crystal	system	theory	remark	initial-state O 1s binding energy relative to the average for oxygen in the defect-free film [eV]	ΔE_B(O 1s, initial state) with respect to the same site in the defect-free cell [eV]
a-InGaZnO4 (cooling rate 270 K/ps)	O atom (bonded to 1 In and 2 Ga; 3.19 Å from the defect) at an O vacancy (charge 0; the missing O was bonded to 2 In and 1 Ga; nearest metals Ga at 1.6 Å, In at 1.7 Å, In at 2.5 Å, In at 3.5 Å and In at 3.5 Å)	r²SCAN	not checked against measurements; a learned potential made the glass; with the core hole its sign may differ	0.88	0.05